First-principles data

Calculations on La2Ni8SiGe (Immm, orthorhombic) with GGA-PBEsol yield a density of states within about 0.4 eV of the Fermi energy of 0.628 states/eV per atom, a polycrystalline shear modulus in the Voigt-Reuss-Hill approximation of 58.41 GPa, a VRH Young's modulus of 155.2 GPa, a Γ-point frequency of the computational cell's topmost phonon branch of 358.1 cm⁻¹, an energy of mixing ΔE_mix (reference states: LaNi4Si and LaNi4Ge, both in space group Cmmm) of 0.081 meV/atom and a polycrystalline Poisson's ratio ν (Hill average) of 0.329. With PET-OMAD-S (machine-learned potential), we obtain for Al2CO (I-42d) (-2% uniaxial strain along [100]) a strain energy of 1.023 meV/atom and a uniaxial stress (+ tensile, − compressive) of -1.508 GPa. With GGA-PBEsol, we obtain for Rb2CdF4 (I4/mmm, tetragonal) a lowest Γ-point phonon frequency excluding acoustic modes (imaginary reported as negative) of 45.73 cm⁻¹, a mean clamped-ion dielectric constant of 2.294, a static refractive index n(0) averaged over directions of 1.515 and a birefringence (ne − no) of -0.004. Calculations on GdY3O4F4 (Cm, monoclinic) with BEEF-vdW (remark: doubtful: it includes the strain energy of another functional's geometry) yield an energy of mixing ΔE_mix (reference states: GdOF and YOF, both in space group R-3m) of 1.569 meV/atom. Calculations on LaAg4Ga2 (I4/mmm, tetragonal) with GGA-PBEsol yield a density of states within about 0.2 eV of the Fermi energy of 0.391 states/eV per atom, a polycrystalline shear modulus in the Voigt-Reuss-Hill approximation of 27.24 GPa, a VRH Young's modulus of 74.30 GPa, a c11 of 137.1 GPa, a c12 of 79.64 GPa and a c13 of 53.87 GPa. Calculations on cubic diamond (C) (-0.5% axial strain in the [110] direction) with DD-RSH-CAM yield a calculated lowest direct band-gap energy E_dir of 7.580 eV. Measurements on unstrained C (diamond, Fd-3m) find a smallest direct gap of 7.02 eV (single crystal, 295 K, reflectance). Calculations on Ba2TaSnO6 (Fm-3m, cubic) with MACE-MPA-0 (machine-learned potential) yield a longitudinal sound velocity vl (polycrystalline) of 4.898 km s⁻¹, a polycrystalline shear wave velocity of 2.930 km s⁻¹ and an elastic-constant Debye temperature TD of 388.2 K. With GGA-PBEsol, we obtain for SnSi2Ge3 (Cm, monoclinic) (+2% (001) biaxial strain, out-of-plane dimension fixed) a strain energy of 9.432 meV/atom and an average of the two in-plane principal stresses (tension taken as positive) of 3.078 GPa. With HSE, we obtain for LaPdZnGe2 (I-4m2, tetragonal) (under biaxial strain of -2% in the (110) plane) a volume per atom of 19 Å³ per atom. With HSE, we obtain for TaWMoSi6 (Fmm2, orthorhombic) a density of states within about 0.2 eV of the Fermi energy of 0.230 states/eV per atom. Calculations on OsP4 (C2221, orthorhombic) with r²SCAN yield a volume per atom of 16 Å³ per atom. With GGA-PBEsol, we obtain for ZrScRh10 (C2/m, monoclinic) (-2.25% axial strain in the [100] direction) a volume per atom of 14 Å³ per atom. With r²SCAN, we obtain for SrPd2In (R-3m, rhombohedral) a phonon contribution to the basal-plane electrical resistivity at 300 K of 7.291 μΩ·cm, a phonon resistivity ρph parallel to c at T = 300 K of 28.95 μΩ·cm, an EPC constant λ of 0.330 and an electron mean free path (EMFP) at 300 K of 11.90 nm. With RPA@r²SCAN, we obtain for LiNbIrGa (F-43m, cubic) a ΔHf of -0.6 eV atom⁻¹. Calculations on Ga3AlP3N (R3m, rhombohedral) with r²SCAN yield a hole conductivity effective mass (directional harmonic mean) of 0.269 m₀. With HSEsol, we obtain for Ag2CdGeSe3Te (Cm, monoclinic) (+1.6% (010) biaxial strain, out-of-plane dimension fixed) a calculated lowest direct band-gap energy E_dir of 0.577 eV, a strain energy of 5.057 meV/atom and an average of the two in-plane principal stresses (tension taken as positive) of 1.821 GPa.